{"compound": "4H-SiC", "system": "interstitial B atom (B_{i}), spin-polarized, total moment 1 μB at charge state 0 and 0 μB at charge state -1", "method": "DD-r²SCAN + one-dimensional multiphonon theory with HSE06 coupling", "remark": "one charge is never the lowest (negative U); such values missed their lab check badly, and real capture can be far faster", "direct multiphonon capture cross-section at 300 K (electron capture at charge 0) [cm²]": 1.1e-14}
{"compound": "monoclinic InGaZnO4 (indium gallium zinc oxide)", "space_group": "No. 10", "system": "Sn–H defect pair (Sn_{Ga}–H_{i}), cation-ordered structure, total magnetic moment 1 μB for q = +1 and 0 μB for q = 0, metastable configuration at q = +1", "method": "HSE06 + one-dimensional multiphonon theory", "remark": "one charge is never the lowest (negative U); the pair isn't bound at some charges; one vibration describes it poorly; near or past the s-wave limit, so it only shows fast capture; such values missed their lab check badly, and real capture can be far faster", "direct multiphonon capture cross-section at 300 K (electron capture at charge +1) [cm²]": 1e-12, "direct multiphonon capture cross-section at 150 K (electron capture at charge +1) [cm²]": 2.2e-12, "direct multiphonon capture cross-section at 450 K (electron capture at charge +1) [cm²]": 6e-13, "direct multiphonon capture coefficient at 300 K (electron capture at charge +1) [cm³/s]": 2.3e-05, "activation energy of the capture cross-section near 300 K (electron capture at charge +1) [eV]": -0.03}
{"compound": "hexagonal GaN", "system": "N-site vacancy (V_{N}), spin-polarized, total moment 1 μB at charge state +2 and 0 μB at charge state +1", "method": "r²SCAN + one-dimensional multiphonon theory with HSE06 coupling", "remark": "one charge is never the lowest (negative U); one charge would lose its carrier to a band; depends on where the coupling is taken; such values missed their lab check badly, and real capture can be far faster", "direct multiphonon capture cross-section at 300 K (hole capture at charge +1) [cm²]": 6.4e-24}
{"compound": "m-HfO2", "system": "substitutional Cr impurity at the Hf site (Cr_{Hf}), spin-polarized, total moment 3 μB at charge state -1 and 4 μB at charge state -2", "method": "DD-r²SCAN + one-dimensional multiphonon theory with HSE06 coupling", "remark": "one vibration describes it poorly; from an extrapolated curve; other routes probably dominate; such values missed their lab check badly, and real capture can be far faster", "direct multiphonon capture cross-section at 300 K (electron capture at charge -1) [cm²]": 9.7e-18}